Calculated properties

Within DFT (PBEsol), Ba3 O9 Sn1 Zr2 [No. 164] is found to have an atomic volume of 14.4 Å³ per atom.
the Cr1 Hf1 N3 Ti1 (010) surface [No. 44] (film thickness 8.6 Å) was studied in DFT (r2SCAN), where its workfunction equals 2.77 eV.
Within HSE06@PBE, the Ge1 Si3 Sn2 (100) surface [No. 44] (8.2 Å thick hydrogen-passivated film) is found to have a theoretical electronic band gap of 1.51 eV.
Al1 In3 N4 [No. 221] was studied in PBE+D3, where its highest zone-center phonon frequency of the computed cell equals 533.9 cm⁻¹.
C14 HfAl$_2$ [No. 194] was studied in DFT (PBEsol), where its cell length a equals 5.209 Å, its c-axis length equals 8.641 Å, its D$_{calc}$ equals 7.604 g/cm3, its average nearest-neighbour interatomic distance equals 2.732 Å and its minimum nearest-neighbour distance equals 2.541 Å. Experimentally, HfAl2 (P63/mmc) has a = 5.244 Å (MgZn2 type (C14)) and a density of 7.532 g/cm³ (X-ray).
the Ni1 Si1 (010) surface [No. 59] (film thickness 6.6 Å) was studied in DFT (r2SCAN), where its average nearest-neighbour interatomic distance equals 2.294 Å, its slab thickness d between the centres of the outermost atoms equals 4.835 Å and its minimum nearest-neighbour distance equals 2.264 Å.
An ultrathin sheet of S1 Se1 Sn1 [No. 11] (1 ML) was studied in PBE+D3(BJ), where its ΔH$_f$ equals -0.37 eV per atom.
Within r2SCAN+D3(BJ), a neutral missing zinc atom in chalcopyrite ZnGeAs$_2$ (32-atom simulation cell, with respect to the elemental phases) (remark: doubtful: it includes the strain energy of another functional's geometry) is found to have an energy of formation of 2.81 eV.